DFT results

With PBEsol on r2SCAN geometries, we obtain for an extra Bi atom in organosilicate glass (SiCOH) with one methyl group to each Si (charge -1, Fermi level at mid-gap, mean over cells' lowest sites) (remark: not checked against measurements; the glass is a bond-switching model) an incorporation energy with respect to bulk Bi of 3.88 eV and a solution energy relative to a free Bi atom of 0.98 eV.